PdNiSn₄ [No. 166] by r2SCAN → lowest ω_opt(Γ) (< 0 if imaginary) 62.61 cm⁻¹
MgAg2Al2 [C2/m], +3.6% biaxial strain in the (001) plane, other dimensions held by HSE06 → lowest ω_opt(Γ) (< 0 if imaginary) 55.26 cm⁻¹
SiSSe [No. 12], under 3 GPa pressure by rVV10 → lowest ω_opt(Γ) (< 0 if imaginary) 91.02 cm⁻¹
caesium tin chloride [No. 140] by PBEsol0 → lowest ω_opt(Γ) (< 0 if imaginary) -83.22 cm⁻¹